Calculated properties

According to r²SCAN, a pair made of a P-on-Si substitution and a La-on-Zr substitution in zirconium(IV) silicate (I4_1/amd) (C2v-symmetric defect, net charge 0) has an average distance between the defect P atom and 4 neighboring O atoms of 1.533 Å and a net μ_spin of 0 μ_B.